hydroxylated (101) surface of α-cristobalite SiO2 with 4.9 single silanol groups nm⁻², etch step (*O)3Si(OH) + HBr(g) → (*O)3SiBr + H2O(g) (HBr replacing OH), lateral cell area of 1.63 nm² by transition-state theory on r²SCAN+rVV10 (remark: this method missed its lab check on barriers) -> log10 of the rate in s⁻¹ at which a free site reacts over the barrier with the gas at 1 Torr, 25 °C -10.5, log10 of the rate in s⁻¹ at which a free site reacts over the barrier with the gas at 1 Torr, 250 °C -5.0, log10 of the rate in s⁻¹ at which a free site reacts over the barrier with the gas at 1 Torr, 600 °C -1.9, log10 of the kinetic constant in s⁻¹ for the adsorbed molecule passing over the barrier at 25 °C -6.3, log10 of the kinetic constant in s⁻¹ for the adsorbed molecule passing over the barrier at 250 °C 1.8, log10 of the kinetic constant in s⁻¹ for the adsorbed molecule passing over the barrier at 600 °C 6.2
organosilicate glass (SiCOH) with 25% of its bridges as Si-CH2-Si (Si32C16O48H32 model), reaction Si-O + HF → Si-F + H-O of one molecule with one Si-O bond, attack at the Si of one SiO4 unit, 1.62 Å bond picked for low final-state energy, leaving O shared by 2 Si with a bridging angle of 162° by transition-state theory on r²SCAN+rVV10 (remark: not checked against measurements; the glass is a bond-switching model; no tunnelling or back reaction) -> log10 of the frequency factor in s⁻¹ at 900 °C, zero-point term included 12.4
an adlayer of atomic Cl on Si-terminated Mo5Si3(110), 1.01 nm² cell by harmonic free energies on r²SCAN+rVV10//rev-vdW-DF2 (remark: not checked against measurements; rough, and ignores reactions) -> equilibrium areal density of the adsorbate at 200 °C and a Cl2 pressure of 10 Pa 9.0 per nm², equilibrium areal density of the adsorbate at 300 °C and a Cl2 pressure of 10 Pa 9.0 per nm², equilibrium areal density of the adsorbate at 400 °C and a Cl2 pressure of 10 Pa 9.0 per nm²
amorphous Al2O3 with 7.2 OH per nm², surface Al atom (bonded to 5 O, and to P of the adsorbate; 2.0 Å below the adsorbate-free surface's top heavy atom) beside intact adsorbed PH3, coverage 0.90 per nm² by r²SCAN ΔSCF on r²SCAN+rVV10 geometries (remark: its lab check passed, but had no case like this; one small patch, and a learned potential made the glass; the surface is metastable, as it has a lower form) -> Al 2p3/2 BE shift from the substrate signal 0.64 eV, initial-state component of the Al 2p3/2 binding energy shift with respect to the substrate line 0.63 eV, screening component of the substrate-referenced aluminum 2p3/2 binding-energy shift 0.01 eV